Computed values

- LiBPbO4 (space group I-4, #82): SevenNet-0 (machine-learned potential) Hill-averaged shear modulus G_H 26.68 GPa, isotropic Young's modulus in the Voigt–Reuss–Hill (VRH) scheme 69.01 GPa, elastic constant C11 98.54 GPa, elastic constant C12 32.38 GPa, elastic constant C13 43.71 GPa, elastic constant C33 67.72 GPa